First-principles data

When neutral V_N (next to 6 Ta) in tantalum niobium nitride (Ta2NbN3) (No. 194) (vs. pure elements, 48 atoms/cell) is calculated with MACE-MPA-0 (machine-learned potential), the defect formation enthalpy ΔH_f is 2.59 eV.